Calculated properties

formula, symmetry, system, functional, remark, result
SrTa4O11, P6322, at 8 GPa, ωB97X, -, theoretical band-gap energy 10.44 eV
Zr3Mn2Pd, P4/mmm, -, MACE-MPA-0 (machine-learned potential), -, G_H 42.78 GPa; polycrystalline Young's modulus (Hill) 114.5 GPa; elastic modulus C11 197.7 GPa; elastic modulus C12 58.88 GPa; elastic modulus C13 99.37 GPa; elastic modulus C33 153.5 GPa
Hf3VRh4, I4/mmm, on the lattice of Nb3VRh4, HISS, -, "near-Fermi-level density of states (DOS, window half-width ≈ 0.2 eV) 0.465 states/eV per atom; spin polarization near E_F -0.14 %"
Ga5N2PAs2, R3m, -, PET-MAD-S 1.6 (machine-learned potential), -, G_H 52.71 GPa; polycrystalline Young's modulus (Hill) 133.6 GPa; elastic modulus C11 160.1 GPa; elastic modulus C12 61.12 GPa; elastic modulus C13 51.64 GPa; elastic modulus C33 216.6 GPa
MgCdGe2O4, Pmm2, -, r2SCAN+rVV10, doubtful: it includes the strain energy of another functional's geometry, ΔH_f -1.47 eV per atom
Ga3Al3N5P, Pmm2, "-1.5% uniaxial strain along [010], other dimensions held", r2SCAN meta-GGA, "doubtful: the average over energy may be far from the value at the Fermi level itself, and can even change the other way", "near-Fermi-level density of states (DOS, window half-width ≈ 0.4 eV) 0.029 states/eV per atom"
CrFe2Pd, Fm-3m, -, DFT (PBEsol), not the ground state; doubtful, mass per unit volume 9.206 g/cm3; mean nearest-neighbour (NN) spacing 2.510 Å; a 5.798 Å; mean bond length between the Fe site and its 8 nearest neighbours 2.510 Å
C28H14O6, P21/c, -, rVV10, -, hole effective mass m_h* harmonically averaged over directions 2.675 m0
Nb4Ir3Rh, Pmmm, -, PET-OMat-S (machine-learned potential), -, ΔH_f -0.48 eV per atom
Co2Ag2Cu3, I4mm, -, DFT (PBEsol), -, cell volume per atom 12.7 Å³/atom
Ti3ZrBi2P2, P-6m2, P3m1 order with 23% unlike pairs, HSE06 hybrid DFT, doubtful: a label or description may not fit the structure that was computed, "near-Fermi-level density of states (DOS, window half-width ≈ 0.4 eV) 0.361 states/eV per atom"
Hf3PN, Cmcm, -, DFT (PBEsol), without LO-TO splitting, highest optical phonon frequency at Γ 602 cm⁻¹
Ca2TiSnPN3, Pm, -, HSE06 hybrid DFT, -, smallest first-neighbour distance of calcium 2.400 Å; maximum first-shell Ca–neighbour separation r_max 2.801 Å
CoCu3Al6, P3m1, -, WC, doubtful: it includes the strain energy of another functional's geometry, ΔH_f -0.32 eV per atom
Cd3Dy, I4/mmm, +2.4% uniaxial strain along [110], SevenNet-l3i5 (machine-learned potential), -, cell volume per atom 23.3 Å³/atom
SrCuAs, P4/nmm, -, SevenNet-0 (machine-learned potential), -, G_H 21.69 GPa; polycrystalline Young's modulus (Hill) 56.65 GPa; elastic modulus C11 88.43 GPa; elastic modulus C12 35.84 GPa; elastic modulus C13 36.29 GPa; elastic modulus C33 55.53 GPa
La4ScSbSe2, P2/m, on the lattice of La4BiSbSe2, r2SCAN meta-GGA, -, theoretical band-gap energy 0.00 eV
Mg2HfIn, P4/mmm, -, HSE06 hybrid DFT, -, ΔH_f -0.12 eV per atom
NbHfCN, R3m, -, DFT (PBEsol), -, "near-Fermi-level density of states (DOS, window half-width ≈ 0.2 eV) 0.324 states/eV per atom; average electron speed at the Fermi level 6.817 10⁵ m/s"
Al2PAs, P-4m2, on the lattice of Ga2PAs, GFN1-xTB (tight binding), -, lowest ω_opt(Γ) (< 0 if imaginary) 69.14 cm⁻¹
Co4Rh, I4/m, -, r2SCAN meta-GGA, -, cell volume per atom 11.7 Å³/atom
Ge10Sn3SiC2, Cm, -, r2SCAN meta-GGA, -, smallest first-neighbour distance of silicon 2.029 Å; maximum first-shell Si–neighbour separation r_max 2.029 Å
CsScS2, P63/mmc, -, DFT-LDA, -, theoretical band-gap energy 1.38 eV
Pt3Ni3Cd2, Pmmm, no spin, TASK, -, "near-Fermi-level density of states (DOS, window half-width ≈ 0.2 eV) 1.146 states/eV per atom"
InVO4 (indium orthovanadate), I41/a, +4.5% shear strain between [100] and [001], r2SCAN meta-GGA, -, electron band mass 1.16 m0
YGe2, I41/amd, "+2% biaxial strain in the (001) plane, other dimensions held", SCAN+rVV10, -, "near-Fermi-level density of states (DOS, window half-width ≈ 0.2 eV) 0.339 states/eV per atom"
Cd4S3Te, Cmmm, -, r2SCAN meta-GGA, -, "near-Fermi-level density of states (DOS, window half-width ≈ 0.2 eV) 0.093 states/eV per atom"
Rb2Pt4SeS5, Cm, -, HSE06 hybrid DFT, -, electron band mass 0.47 m0
Co2Pt2PdNi, P4mm, "+1.5% biaxial strain in the (001) plane, other dimensions held", DFT-LDA, -, net magnetic moment μ 0.91 μB per atom
Ni3AgCu2Al2, Pmmm, -, r2SCAN meta-GGA, -, mass per unit volume 7.946 g/cm3; mean nearest-neighbour (NN) spacing 2.504 Å; a 3.676 Å; length of lattice vector b 3.754 Å; unit-cell edge length c 7.042 Å; mean bond length between the Ni site and its 12 nearest neighbours 2.565 Å
NbIr2Ru, Cmcm, -, MACE-MPA-0 (machine-learned potential), -, ΔH_f -0.48 eV per atom
Ti4Pt5Pd, P4/mmm, -, MS1, -, "near-Fermi-level density of states (DOS, window half-width ≈ 0.2 eV) 1.049 states/eV per atom"